Computed values

When Mg3Ti2Ru (space group #123) is calculated with optB88-vdW (remark: doubtful: it includes the strain energy of another functional's geometry), the E_f is -0.1 eV/atom. When MgHf2Ir (space group Fm-3m) is calculated with PET-OMAD-S (machine-learned potential), the E_f is -0.3 eV/atom. We ran mBEEF on Rb6Au4BrCl (space group #139) and found that its E_f is -1.0 eV/atom. When SrY2O4 (space group #62) is calculated with HSE06, the E_f is -3.5 eV/atom. When Pb3Zn3Te4Se2 (space group #1) is calculated with LDA (remark: doubtful: it includes the strain energy of another functional's geometry), the E_f is -0.2 eV/atom. When LaCuP2 (space group I-4m2) is calculated with PET-OMat-S (machine-learned potential), the E_f is -0.9 eV/atom. We ran r²SCAN on AgCu (space group #194) and found that its E_f is 0.4 eV/atom. We ran r²SCAN on Sc2SnAs (space group #166) and found that its E_f is -1.1 eV/atom. We ran LDA on Ga5N4As (space group #44) (remark: doubtful: it includes the strain energy of another functional's geometry) and found that its E_f is -0.6 eV/atom. When Ga3Al2N5 (space group #119) is calculated with PET-OMat-S (machine-learned potential), the E_f is -0.9 eV/atom. We ran HSE06 on Pt2B (space group #123) and found that its E_f is -0.2 eV/atom. When In3VNi2Se6 (space group P-62m) is calculated with r²SCAN, the E_f is -0.3 eV/atom. We ran rVV10 on Sb3AsO4F4 (space group #1) and found that its E_f is -1.8 eV/atom. When PtO2 (space group #166) is calculated with rVV10, the E_f is -0.6 eV/atom. In the lab, PtO2 (phase not stated) shows a formation enthalpy of -133.98 kJ/mol (298 K). When Mg2SiO4 (space group P-3m1) is calculated with r2SCAN+D3(BJ), the E_f is -3.1 eV/atom. As measured, Mg2SiO4 (forsterite, Pnma) has a formation enthalpy of -2178.5 kJ/mol (298 K). When AlTe (space group #166) is calculated with r2SCAN+D3(BJ), the E_f is -0.4 eV/atom. When LuAgSeTe (space group R-3m) is calculated with r²SCAN, the E_f is -1.1 eV/atom. We ran r2SCAN+rVV10 on RhAsS (space group #198) (remark: doubtful: it includes the strain energy of another functional's geometry) and found that its E_f is -0.8 eV/atom. When In3GaAl2P6 (space group #25) is calculated with PBEsol, the E_f is -0.3 eV/atom. When SiBiTe3 (space group #162) is calculated with vdW-DF3-opt2 (remark: doubtful: it includes the strain energy of another functional's geometry), the E_f is -0.1 eV/atom. We ran MACE-MPA-0+D3(BJ) (machine-learned potential) on SbTaO4 (space group #88) and found that its E_f is -2.3 eV/atom. We ran WC on MgCd4Te5 (space group #119) and found that its E_f is -0.4 eV/atom. When BeCdSSe (space group #156) is calculated with MACE-MPA-0 (machine-learned potential), the E_f is -0.6 eV/atom. When CaTiIr (space group #129) is calculated with PBEsol, the E_f is -0.5 eV/atom.